DFT results

| crystal | system | theory | remark | mean tilt of the tails from the surface normal [degrees] |
|---|---|---|---|---|
| HfO2(001) (monoclinic, clean surface) | ordered monolayer of the thiol C12H23F3S (R-SH → RS* + H*, R = 12,12,12-trifluorododecyl, H* on a surface anion), coverage 2.53 molecules nm⁻², 2 per surface cell | rev-vdW-DF2 | this kind of calculation missed its lab check; such tilts were far too large; includes a rearrangement of the surface | 63 |